DFT results

formula & case & theory & remark & result \\
\hline
low-cristobalite SiO2(101) with 4.9 single silanol groups per square nanometre & reaction O-H* + O-HfCl3* → (O)2HfCl2* + HCl (later ligand exchange; following O-H* + HfCl4 → O-HfCl3* + HCl; the grafted Hf is bonded to one O and one OH of the surface), 1.63 nm² supercell & transition-state theory on r2SCAN+rVV10 & this method missed its lab check on barriers & log10 of the rate constant in s⁻¹ at 100 °C 5.6; log10 of the rate constant in s⁻¹ at 200 °C 7.2; log10 of the rate constant in s⁻¹ at 300 °C 8.2; log10 of the rate constant in s⁻¹ at 400 °C 8.9 \\
stepped Si(001)-(2×1) with rebonded SB steps, H-terminated except at the reaction site & reaction CH3* + H* → CH4(g) (recombinative desorption) at two neighbouring rebonded atoms at a step's foot (Ge-CH3 and Ge-H), 4.73 nm² supercell & transition-state theory on HSE06-D3(BJ)//r2SCAN+rVV10 & r2SCAN+rVV10 missed its lab check on barriers; a state with two lone dangling bonds may have a lower, spin-polarized form & log10 of the rate constant in s⁻¹ at 400 °C -5.2; log10 of the rate constant in s⁻¹ at 600 °C -1.0; log10 of the rate constant in s⁻¹ at 800 °C 1.7; log10 of the rate constant in s⁻¹ at 1000 °C 3.5 \\
otherwise clean Si(001)-2×1 under +3.0% in-plane strain & reaction SiH2* → SiH* + H* (decomposition of an adsorbed fragment; the group's H moves to a surface Si atom that is two bonds from its site) bridging the two atoms of one dimer (Si and Si), 2.51 nm² supercell & transition-state theory on rev-vdW-DF2//r2SCAN+rVV10 & r2SCAN+rVV10 missed its lab check on barriers; a bare dimer is flat rather than buckled in some state; on this stretched face a flat dimer may be lower; the path was followed in a higher electronic state & log10 of the rate constant in s⁻¹ at 400 °C 5.4; log10 of the rate constant in s⁻¹ at 600 °C 7.2; log10 of the rate constant in s⁻¹ at 800 °C 8.3; log10 of the rate constant in s⁻¹ at 1000 °C 9.0 \\